Computed values

formula; symmetry; case; method; remark; result
fluorinated monoclinic HfO2(-111), with 18.3 F per nm²; -; "C atom (bonded to 3 H and N; one of 8 alike) of intact adsorbed Sn(NMe2)4, coverage 0.76 per nm²"; r2SCAN ΔSCF on r2SCAN+rVV10 geometries; "not checked against measurements; the surface is metastable, as it has a lower form; a bond of the surface opens"; "C 1s BE shift vs. C bonded to 3 H and N in Sn(NMe2)4(g) 1.61 eV; C 1s core-level shift in the initial-state approximation, referenced to C bonded to 3 H and N in gaseous tetrakis(dimethylamino)tin 2.56 eV; final-state (screening) part of the C 1s shift relative to C bonded to 3 H and N in gaseous Sn(NMe2)4 -0.95 eV"
α-cristobalite SiO2 (101) with a trimethylsiloxy grafting density of 2.4 nm⁻² and a surface OH density of 2.4 nm⁻²; -; "C atom (in C5H5F3O2; bonded to 3 H and C) of reacted trifluoroacetylacetone (enol) (turned into C6H8F3O2 (with CH3 from the slab, on Si)), surface concentration Γ = 0.61 nm⁻²"; PBEsol ΔSCF on r2SCAN+rVV10 geometries; "not checked against measurements; one of several forms of this termination; other products may be lower"; core-level C 1s binding-energy shift (relative to C bonded to 3 H and C in gaseous Htfac) -1.58 eV
clean p(2×2)-reconstructed Si0.5Ge0.5(100) surface with asymmetric dimers; -; "C atom (in C2H5Zn; bonded to 3 H and C) of reacted ZnEt2 (split into C2H5Zn (on Ge) and C2H5 (on Si)), surface concentration Γ = 0.82 nm⁻²"; HSE06 ΔSCF on r2SCAN+rVV10 geometries; "not checked against measurements; one random arrangement of the alloy; other products may be lower"; C 1s binding energy shift vs. C bonded to 3 H and C in gas-phase DEZ -0.94 eV
4H-SiC; P6_3mc, #186; complex formed by a substitutional vanadium impurity at the silicon site and a substitutional gallium impurity at the silicon site, 4H polytype, charge 0, on the Si site with 4 C at 1.89 to 1.90 Å and the Si site with 4 C at 1.88 to 1.89 Å, atom: C with 1 V at 1.87 Å, 2 Si at 1.87 Å and 1 Ga at 2.05 Å, 1.9 Å from the defect; PBEsol ΔSCF on r2SCAN geometries; such values missed their lab check; "C 1s XPS chemical shift vs. the equivalent site in the defect-free crystal -0.22 eV; C 1s binding energy minus its site-averaged value in the defect-free lattice -0.19 eV"
pristine (-111) facet of m-ZrO2; -; "C atom (in C9H24HfN3; bonded to 3 H and N; one of 3 alike) of the adsorbed product of the step Hf(NEtMe)4 → Hf(NEtMe)3* + NEtMe*, surface concentration Γ = 0.75 nm⁻²"; r2SCAN ΔSCF on r2SCAN+rVV10 geometries; "not checked against measurements; the product may have lower forms"; "C 1s CLS referenced to C bonded to 3 H and N in free Hf(NMeEt)4, average of 4 like atoms -0.22 eV; ΔEIS(C 1s) relative to C bonded to 3 H and N in gaseous Hf(NEtMe)4, averaged over 4 such atoms 0.93 eV; C 1s core-level shift, final-state (screening) term, referenced to the average over 4 C bound to 3 H and N in gaseous TEMAH -1.15 eV"
a-Al2O3 functionalized with OH at 7.2 groups/nm²; -; "C atom (in C2H6In; bonded to 3 H and In; C-In 2.14 Å) of the adsorbed product of the step O-H* + InMe3 → O-InMe2* + CH4, surface concentration Γ = 0.90 nm⁻²"; r2SCAN ΔSCF on r2SCAN+rVV10 geometries; "not checked against measurements; one small patch, and a learned potential made the glass; the surface is metastable, as it has a lower form; the product may have lower forms"; "C 1s core-level shift (CLS) referenced to C with 3 H and one In as bonded neighbors in the free TMIn molecule -0.53 eV; ground-state (initial-state) contribution to the C 1s binding-energy shift relative to C bonded to 3 H and In in gaseous InMe3 0.39 eV; final-state (screening) part of the C 1s shift relative to C bonded to 3 H and In in gaseous InMe3 -0.92 eV"
Si(100)-(2×1) with the dangling bond of every dimer atom saturated by one H; -; "C atom (in C2HCoO2; bonded to O and Co; one of 2 alike) of the adsorbed product of the step Si-H* + CoCp(CO)2 → Si-Co(CO)2* + CpH, surface concentration Γ = 0.85 nm⁻²"; PBEsol ΔSCF on r2SCAN+rVV10 geometries; "not checked against measurements; the product may have lower forms; less sure, as electrons probably drifted into a level that the hole pulls down"; core-level C 1s binding-energy shift (relative to C bonded to O and Co in gaseous CoCp(CO)2) -2.02 eV
4H-SiC(11-20) with an overlayer of SiO2; -; "C atom (bonded to 1 H at 1.10 Å and 3 Si at 1.85 to 1.88 Å; bonded to the added H; 2.2 Å into the 4H-SiC from the interface) at a Si vacancy with added 2 H (charge -2; 2.2 Å into the 4H-SiC from the interface) in a stack"; r2SCAN ΔSCF on HSE06 geometries; "atoms' shifts narrowly missed their lab check; one small model of the interface"; C 1s BE shift (reference: mean peak position inside defect-free 4H-SiC) -1.05 eV
clean rutile TiO2(110) surface; -; "C atom (in C6H14N; bonded to 3 H and C; one of 4 alike) of the adsorbed product of the step SiH3(NiPr2) → SiH3* + NiPr2*, surface concentration Γ = 0.87 nm⁻²"; r2SCAN ΔSCF on r2SCAN+rVV10 geometries; "not checked against measurements; the product may have lower forms"; "C 1s core-level shift with respect to C bound to 3 H and another C in gaseous SiH3(NiPr2) -0.36 eV; C 1s BE shift due to initial-state effects (ref. C bound to 3 H and C in SiH3(NiPr2) vapour) 0.99 eV; C 1s BE shift due to final-state effects (ref. C bound to 3 H and C in SiH3(NiPr2) vapour) -1.35 eV"
clean β-Si3N4(0001) surface; -; "C atom (bonded to 2 H and 2 C; C-C 1.49 to 1.53 Å) of intact adsorbed Ru(EtCp)2, surface concentration Γ = 0.67 nm⁻²"; r2SCAN ΔSCF on r2SCAN+rVV10 geometries; "not checked against measurements; the surface is metastable, as it has a lower form; partly dissociated, with a bond stretched by over 18%"; "core-level C 1s binding-energy shift (relative to C bonded to 2 H and 2 C in gaseous Ru(EtCp)2) 0.33 eV; initial-state part of the C 1s shift (relative to C bonded to 2 H and 2 C in gaseous Ru(EtCp)2) 1.42 eV; final-state (screening) part of the C 1s shift (relative to C bonded to 2 H and 2 C in gaseous Ru(EtCp)2) -1.09 eV"
O(2×2)/Ru(0001) surface with hcp-site O at 1/4 ML coverage; -; C atom (bonded to F, and to 3 Ru of the surface) of intact adsorbed CF, surface concentration Γ = 0.99 nm⁻²; r2SCAN ΔSCF on r2SCAN+rVV10 geometries; "not checked against measurements; at best metastable, as a reacted form is lower"; "work-function-corrected C 1s binding energy shift vs. C with 4 bonded H neighbours in CH4 vapour (Φ of the adsorbate-free surface added) -0.70 eV; initial-state C 1s binding energy shift (vs. C bound to 4 H in gaseous CH4, work function of the adsorbate-free surface added) 4.40 eV; final-state (FS) term of the C 1s CLS (ref. C bound to 4 H in CH4 gas, adsorbate-free surface WF added) -5.10 eV"
clean TiN(100) slab; -; "C atom (in C2H6N; bonded to 3 H and N; one of 2 alike) of the adsorbed product of the step Sn(NMe2)4 → Sn(NMe2)3* + NMe2*, surface concentration Γ = 0.86 nm⁻²"; PBEsol ΔSCF on r2SCAN+rVV10 geometries; "not checked against measurements; the product may have lower forms; the hole is probably overscreened in this small cell"; Fermi-referenced carbon 1s binding energy plus the adsorbate-free surface's work function, minus the 1s binding energy of carbon bonded to 3 H and N in gaseous Sn(NMe2)4 -2.02 eV
clean rutile SnO2(110) surface; -; "C atom (in CHO2; bonded to H and 2 O) of reacted HCOOH (split into CHO2 (on Sn) and H (on O)), surface concentration Γ = 0.78 nm⁻²"; PBEsol ΔSCF on r2SCAN+rVV10 geometries; "not checked against measurements; other products may be lower; less sure, as electrons probably drifted into a level that the hole pulls down"; C 1s binding energy shift vs. gaseous HCOOH (reference C bonded to H and 2 O) -0.67 eV
clean Cu(111); -; "C atom (in C2H5N; bonded to 2 H and N) of the adsorbed product of the step NMe2* → MeN=CH2* + H* (earlier: NMe2 is adsorbed alone), surface concentration Γ = 1.14 nm⁻²"; PBEsol ΔSCF on r2SCAN+rVV10 geometries; "not checked against measurements; the product may have lower forms"; core-level C 1s binding-energy shift (relative to C bonded to 3 H and N in gaseous HNMe2, after adding the adsorbate-free surface's work function) -1.52 eV
amorphous InGaZnO4 with 6.9 OH per nm²; -; "C atom (in C5H14NOSn; bonded to H, 2 C and Sn) of the adsorbed product of the step O-Sn(iPr)(NMe2)2* + H2O → O-Sn(iPr)(NMe2)(OH)* + HNMe2 (earlier: Sn(iPr)(NMe2)3 binds at O-H and loses NMe2 as HNMe2), coverage 0.86 per nm²"; HSE06 ΔSCF on r2SCAN+rVV10 geometries; "not checked against measurements; one small patch, and a learned potential made the glass; the surface is metastable, as it has a lower form; the product may have lower forms"; core-level C 1s binding-energy shift (relative to C bonded to H, 2 C and Sn in gaseous Sn(iPr)(NMe2)3) -0.38 eV
Mo(110)-(2×1)-O (θ = 1/2, 3-fold hollow sites); -; "C atom (bonded to H and 2 C; one of 2 alike) of intact adsorbed (benzene)(1,3-cyclohexadiene)ruthenium, surface concentration Γ = 0.89 nm⁻²"; RPBE ΔSCF on r2SCAN+rVV10 geometries; "not checked against measurements; partly dissociated, with a bond stretched by over 18%; at best metastable, as a reacted form is lower"; core-level C 1s binding-energy shift (relative to C bonded to H, 2 C and Ru in gaseous Ru(C6H6)(chd), a mean over 6 such atoms, after adding the adsorbate-free surface's work function) -1.51 eV